Calculated properties

r²SCAN+rVV10 run on monoclinic PdGeS3 [No. 12], non-spin-polarized finished: density = 4.27 g/cc, atomization energy per atom = 3.98 eV/atom; vs experiment: PdGeS3 (monoclinic): density 4.298 g/cm³ (X-ray density)